Ta$_{14}$Zn$_{3}$S$_{24}$ [P1]
functional: DFT-r2SCAN
average net Bader charge per Zn atom: 0.95 e
average net Bader charge per Ta atom: 1.61 e
average net Bader charge per S atom: -1.06 e

Ba2RhPd4Sb3 [P-4m2]
functional: DFT-r2SCAN
formation enthalpy: -0.67 eV atom⁻¹

Sc$_{2}$La$_{2}$Ge$_{2}$C [I4/mmm]
functional: DFT-r2SCAN
lanthanum 5d occupation number per atom: 2.0
lanthanum 4f occupation number per atom: 0.2
centre of gravity of the occupied La 4f states with respect to the Fermi energy: -1.61 eV
scandium 3d occupation number per atom: 1.7
germanium 4s occupation number per atom: 1.4
centre of gravity of the occupied Ge 4s states with respect to the Fermi energy: -8.01 eV

Sc6RuAl3 [P21/m]
functional: DFT-r2SCAN
electric field gradient V$_{zz}$ at Ru: -6.27 ×10²¹ V/m²
EFG asymmetry (Ru): 0.78
magnitude of e²qQ/h at the Ru site: 69.7 MHz
highest Ru NQR frequency: 19.1 MHz